Calculated properties

We ran PBE0-D3(BJ) on r2SCAN+rVV10 geometries on the reaction Si-N + HBr → Si-Br + H-N of one molecule with one Si-N bond in amorphous SiOCN with 11 at.% H (Si40O40N18C10H14 model) (at a single typical bond 1.78 Å long, where the attacked Si has 1 Si–O, 2 Si–N and 1 Si–C bonds and the leaving N has 3 N–Si bonds, the reacting one at 109° and 126° to the others) (remark: the glass is a bond-switching model; the attacked bond doesn't fully break) and found that its theoretical gap of the cell at Γ (at the transition state) is 5.57 eV and its theoretical gap of the cell at Γ (in the product) is 5.44 eV.